Calculated properties

| Formula | System | Method | Remark | Result |
|---|---|---|---|---|
| non-crystalline Si3N4 with 4.3 surface NH2 and 4.3 surface NH per square nanometer | reaction N-H* + MoCl5 → N-MoCl4* + HCl at a full inhibitor layer of pivalic acid (bound by tBuCOOH + NH2* → C5H9O2* + NH3; 3.4 per nm²), at a gas pressure of 10 Pa, in a 1.16 nm² simulation cell | transition-state theory on optB88-vdW//r2SCAN+rVV10 | not checked against measurements; from a constrained structure, not a true saddle; its edge-sharing tetrahedra may be unusually reactive; one patch of a glass that a learned potential made; the final products' energy is unknown; the slab has a lower form; with estimated vibrations | log10 of the net rate per site in s⁻¹ at 250 °C, ignoring competing reactions -51.4; log10 of the net rate per site in s⁻¹ at 400 °C, ignoring competing reactions -40.4; log10 of the net rate per site in s⁻¹ at 550 °C, ignoring competing reactions -33.4 |
| SiOCH model surface of methylated a-SiO2 (2.8 Si-CH3/nm², 1.4 OH/nm²) | reaction O-H* + Ru(EtCp)(dmpd) → O-Ru(EtCp)* + Hdmpd (Ru(EtCp)(dmpd) = (2,4-dimethylpentadienyl)(ethylcyclopentadienyl)ruthenium) at a full inhibitor layer of butylphosphonic acid (bound by BuPO3H2 + OH* → PC4H10O3* + H2O; 0.7 per nm²), at a gas pressure of 10 Pa, in a 1.45 nm² simulation cell | transition-state theory on HSE06-D3(BJ)//r2SCAN+rVV10 | not checked against measurements; from a constrained structure, not a true saddle; one patch of a glass that a learned potential made; the slab may have a lower form; the top may be a constrained point on the way into the layer; with estimated vibrations | log10 of the net rate per site in s⁻¹ at 150 °C, ignoring competing reactions -17.8; log10 of the net rate per site in s⁻¹ at 250 °C, ignoring competing reactions -14.7; log10 of the net rate per site in s⁻¹ at 350 °C, ignoring competing reactions -12.5 |